crystal & space group & case & method & result \\
\hline
In5NAs4 & R3m & +6.75% shear strain between [0001] and [1-100] & r2SCAN meta-GGA & density of states within about 0.2 eV of the Fermi level 0.068 states/eV per atom; energy relative to the unstrained cell 8.507 meV/atom; shear stress 1.529 GPa \\
trigonal Pb$_{5}$C$_{3}$Ge$_{2}$ & P3m1 & - & DFT (PBEsol) & density of states within about 0.2 eV of the Fermi level 0.246 states/eV per atom \\
hexagonal GaPb$_{3}$ & P6$_{3}$/mmc & +3% biaxial strain parallel to (0001), zero out-of-plane strain & DFT (PBE) & density of states within about 0.2 eV of the Fermi level 0.584 states/eV per atom; mean in-plane stress, positive in tension 2.237 GPa \\
orthorhombic RuWO$_{5}$ & Amm2 & applied [010]–[001] shear of +3.38% & DFT (PBEsol) & density of states within about 0.2 eV of the Fermi level 0.245 states/eV per atom; energy relative to the unstrained cell 1.402 meV/atom; shear stress 1.027 GPa \\
MoReS3Se & P3m1 & -3% biaxial strain in the (0001) plane & optB88-vdW & density of states within about 0.2 eV of the Fermi level 0.254 states/eV per atom \\
CaAl2Pb2 & P-3m1 & - & TPSS & density of states within about 0.2 eV of the Fermi level 0.193 states/eV per atom \\
RuCoPtSi6 & Imm2 & +1% biaxial strain in the (100) plane, other dimensions held & WC & density of states within about 0.2 eV of the Fermi level 0.386 states/eV per atom \\
fluorite-type purple plague & - & - & rSCAN & density of states within about 0.2 eV of the Fermi level 0.291 states/eV per atom; mean Fermi velocity 11.34 10⁵ m/s \\
tetragonal Sr$_{2}$NiCoO$_{6}$ & P4/mmm & (100)-plane biaxial strain: -3.6% & DFT (PBEsol) & density of states within about 0.2 eV of the Fermi level 0.816 states/eV per atom; spin polarisation near the Fermi level -75.33 %; largest spin moment on one atom 1.735 μB; energy relative to the unstrained cell 28.32 meV/atom; mean in-plane stress, positive in tension -11.85 GPa \\
tetragonal KTiO$_{3}$ & P4mm & - & r2SCAN meta-GGA & density of states within about 0.2 eV of the Fermi level 0.504 states/eV per atom \\
hexagonal Ti$_{3}$Ni$_{3}$GeSi$_{2}$ & P-62m & under 12 GPa pressure & DFT-LDA & density of states within about 0.2 eV of the Fermi level 0.585 states/eV per atom \\
ZnRh & Pm-3m & - & DFT (PBEsol) & density of states within about 0.2 eV of the Fermi level 0.794 states/eV per atom; mean Fermi velocity 4.663 10⁵ m/s; shear modulus (Hill average) 84.21 GPa; Young's modulus (Hill average) 221.7 GPa; elastic constant C11 266.9 GPa; elastic constant C12 168.4 GPa \\
trigonal Ti$_{4}$Al$_{2}$CN & P-3m1 & (0001)-plane biaxial strain: -0.5% & DFT (PBE) & density of states within about 0.2 eV of the Fermi level 0.455 states/eV per atom; energy relative to the unstrained cell 0.660 meV/atom; mean in-plane stress, positive in tension -1.528 GPa \\
rhombohedral Li$_{2}$AuZnCd$_{4}$ & R3m & - & DFT (PBEsol) & density of states within about 0.2 eV of the Fermi level 0.251 states/eV per atom \\
rhombohedral Sn$_{3}$PbSi & R3m & at the lattice parameters of Sn$_{3}$GeSi & DFT (PBE) & density of states within about 0.2 eV of the Fermi level 0.128 states/eV per atom \\
CaCdO2 & P4/mmm & on the lattice of CaCuO2 & r2SCAN meta-GGA & density of states within about 0.2 eV of the Fermi level 0.115 states/eV per atom \\